Computed values

formula & symmetry & system & functional & remark & result \\
\hline
MoO2Cl2 adsorbed on AlN(0001), with OH on three in four of the top Al atoms and H2O on the rest & - & coverage 1.00 per nm², intact & r2SCAN+rVV10 & the slab has an unscreened polarization field; the surface is metastable, as it has a lower form & adsorbate net charge from Bader analysis -0.13 e; VL shift upon adsorption 0.79 eV \\
α-quartz SiO2 & P3221 & As on Si's site next to Hf on Si's site, charge 0, spin 1/2, about C1 symmetry, nucleus: As with 4 O at 1.72 to 1.86 Å, part of the defect and with the most spin & PBEsol on HSE06 geometries & this charge is never the stable one & ⁷⁵As nuclear quadrupole coupling constant -92.8 MHz; atomic spin population (Voronoi partitioning) 0.402 electrons \\
hydrogen-covered diamond (001) with 2×1 periodicity & - & neutral As atom on C's site, surface supercell of 1.01 nm² & r2SCAN+rVV10 & a carrier lies partly on the slab's underside; includes a rearrangement of the surface & mean bond distance from As in the top atomic layer to neighbouring host atoms 2.02 angstrom; d$_{mean}$ of the As–host bonds, As in the 2nd atomic layer 1.95 angstrom; mean host–As bond length for substitutional As in the top atomic layer, minus that site's H 1.97 angstrom \\
bare Ni(111) & - & ordered monolayer of the carboxylic acid C13H10O2 (R-COOH → RCOO* + ½ H2, R = biphenyl-4-yl) & rev-vdW-DF2 & this kind of calculation missed its lab check & grafting density σ with minimum energy per molecule (σ = 3.21, 3.85 or 4.81) 4.81 molecules/nm² \\